Simulation summary

When initially pristine α-MoO3(010) with HBr adsorbed at 7.0 nm⁻² (in-plane supercell area: 1.29 nm2) is calculated with r2SCAN+rVV10 (remark: a rebuilt layer, which a real surface needn't reach; from a provisional projection; the slab may be too thin), the mean ICOHP of the intact back bonds to O before the modification (lifted surface Mo bonded to 3 Br of the added atoms) is -2.73 eV and the mean ICOHP of the intact back bonds to O after the modification (lifted surface Mo bonded to 3 Br of the added atoms) is -10.21 eV.